First-principles data

Pt in Fm-3m, Cl trapped at a vacancy, Cl next to 9 Pt
functional: DFT-r2SCAN
remark: run without spin, though r2SCAN would give the crystal moments
nearest Cl–Pt separation: 2.38 Å
Cl–vacancy distance (vacancy on the nearest ideal Pt site): 0.71 Å